DFT results

## BaSi2 (Pnma), molybdenum atom occupying a silicon lattice site (Mo_Si) (site 1 of 3), 1/16 substitution
M06-SX results
largest spin moment on one atom: 1.535 μB

## zinc-blende BeS (F-43m), Au substituting for Be, 1 in 16
DFT-HSE06 results
theoretical widest gap near the Fermi level: 3.539 eV
theoretical gap between filled and empty levels: 0.000 eV
lab value: undoped BeS (F-43m): band gap = 5.5 eV

## Ca2Al2O5 (Ima2), Sb substituting for Ca, 1 in 8
r2SCAN+D3(BJ) results
substitution energy: 7.25 eV

## Au5Cu (P-62m), zinc atom occupying a gold lattice site (Zn_Au) (next to 9 Au and 3 Cu), 1/30 substitution
r2SCAN+rVV10 results
remark: doubtful: the average over energy may be far from the value at the Fermi level itself, and can even change the other way
density of states within about 0.4 eV of the Fermi level: 0.306 states/eV per atom

## monoclinic HfO2 (P21/c), rhodium atom occupying a hafnium lattice site (Rh_Hf), 1/8 substitution
MS0 results
remark: doubtful
theoretical widest gap near the Fermi level: 1.845 eV
lab value: undoped HfO2 (monoclinic, P21/c): band gap = 6.0 eV (approximate)

## ordered Ta0.5Nb0.5W0.5Mo0.5 (F-43m), neutral molybdenum-site vacancy (V_Mo), 32 atoms/cell
DFT-r2SCAN results
density of states within about 0.4 eV of the Fermi level: 0.753 states/eV per atom

## Cu2Al3 (P-3m1), Zr substituting for Cu, 1 in 18
r2SCAN+rVV10 results
substitution energy: 1.99 eV

## LiBeN (001) surface (P21/c), 9.4 Å slab
DFT-r2SCAN results
theoretical smallest direct gap: 2.256 eV